Computed values

A zirconium-for-magnesium substitution (Zr_Mg) in antifluorite magnesium silicide (6.25% Zr) was studied in r2SCAN meta-GGA, where its lattice constant a equals 6.344 Å, its mean distance from the doped site to its 4 nearest neighbours equals 2.724 Å and its change in volume per atom equals 0.275 %. The (10-10) facet of rhenium trioxide (ReO3) (P6/mmm) (6.2 Å film) was studied in DFT-LDA, where its work function equals 6.8 eV. Experiment gives ReO3 (Pm-3m) a work function of 6.75 eV (film, polycrystalline).